Task: estimate the PBEsol result for Ga substituting for Ge (5-fold site) in La3Pd4Ge4 (C2/m) (1 in 12).
Answer: lattice parameter a 5.991 Å, lattice parameter b 25.18 Å, unit cell dimension c 4.144 Å, average distance from the dopant site to its 5 nearest neighbors 2.530 Å and change in cell volume per atom 0.068 %

Task: estimate the r2SCAN result for Bi substituting for As in wurtzite GaAs (P63mc) (1 in 24).
Answer: lattice parameter a 4.011 Å, unit cell dimension c 6.618 Å, average distance from the dopant site to its 4 nearest neighbors 2.648 Å and change in cell volume per atom 1.444 %

Q: What does r2SCAN give for orthorhombic La₅Co₂Ge (Fmmm)?
A: The lattice parameter a is 11.12 Å, the lattice parameter b is 11.12 Å and the unit cell dimension c is 13.44 Å.

Q: What does r2SCAN give for hexagonal YRh₆Si₄ (P-6m2)?
A: The lattice parameter a is 6.961 Å and the unit cell dimension c is 3.767 Å.

Q: What does HSE06 give for the point defect Hf_La (7-fold site) in monoclinic lanthanum monosilicate (1/8 substitution)?
A: The lattice parameter a is 9.429 Å, the lattice parameter b is 7.281 Å, the unit cell dimension c is 6.975 Å, the average distance from the dopant site to its 7 nearest neighbors is 2.269 Å and the change in cell volume per atom is -3.753 %.

Q: What does r2SCAN give for tetragonal In₄SbTe₃ (I4/mmm)?
A: The lattice parameter a is 6.201 Å, the unit cell dimension c is 12.32 Å, the ρ is 6.753 g cm⁻³, the average nearest-neighbor distance is 3.062 Å and the average distance d_avg from In to the 6 nearest atoms is 3.094 Å.

Task: estimate the HSE06 result for the point defect Te_Br in monoclinic H₆AlO₄Br (C2/c) (1/4 substitution).
Answer: lattice parameter a 9.252 Å, lattice parameter b 13.45 Å, unit cell dimension c 5.200 Å, average distance from the dopant site to its 6 nearest neighbors 2.538 Å and change in cell volume per atom 2.425 %

Q: What does r2SCAN give for hexagonal LaIr₃Ni₂ (P6/mmm)?
A: The lattice parameter a is 5.275 Å and the unit cell dimension c is 4.035 Å.

Task: estimate the r2SCAN result for the point defect In_Ge in orthorhombic ordered Sn₀.₁₂₅Ge₀.₁₂₅Si₀.₇₅ (Amm2) (1/4 substitution).
Answer: lattice parameter a 3.983 Å, lattice parameter b 7.906 Å, unit cell dimension c 11.37 Å, average distance from the dopant site to its 4 nearest neighbors 2.583 Å and change in cell volume per atom 1.315 %

Q: What does PBEsol give for the point defect Zn_Ag (site 1 of 2) in triclinic BaAg₂SnSe₃Te (P1) (1/8 substitution)?
A: The lattice parameter a is 6.589 Å, the lattice parameter b is 6.639 Å, the unit cell dimension c is 6.745 Å, the average distance from the dopant site to its 5 nearest neighbors is 2.697 Å and the change in cell volume per atom is 0.466 %.

Q: What does r2SCAN give for Ru3Ir2Ni (P3m1)?
A: The lattice parameter a is 2.699 Å, the unit cell dimension c is 12.68 Å, the ρ is 15.49 g cm⁻³, the average nearest-neighbor distance is 2.599 Å and the minimum atomic pair distance r_min is 2.555 Å.

Q: What does r2SCAN give for Sc3RhGa3Si2 (P31m)?
A: The lattice parameter a is 6.574 Å and the unit cell dimension c is 4.032 Å.

Q: What does r2SCAN give for Cd substituting for Pb in PbO2 (Pnma) (12.5% Cd)?
A: The lattice parameter a is 8.084 Å, the lattice parameter b is 3.520 Å, the unit cell dimension c is 5.602 Å, the average distance from the dopant site to its 7 nearest neighbors is 2.310 Å and the change in cell volume per atom is -0.380 %.

Q: What does r2SCAN give for Ba substituting for K in RbKMg2H6 (P4/mmm) (1 in 4)?
A: The lattice parameter a is 4.095 Å, the unit cell dimension c is 8.170 Å, the average distance from the dopant site to its 12 nearest neighbors is 2.792 Å and the change in cell volume per atom is 3.413 %.

Q: What does r2SCAN give for Ba2VS4 (I4/mmm)?
A: The lattice parameter a is 4.652 Å and the unit cell dimension c is 15.95 Å.

Q: What does HSE06 give for cubic Cs₂NaAlF₆?
A: The lattice parameter a is 8.670 Å, the ρ is 4.380 g cm⁻³, the average nearest-neighbor distance is 2.152 Å and the minimum atomic pair distance r_min is 1.837 Å.
Experimentally, it has a = 8.628 Å (cubic elpasolite, high-pressure form).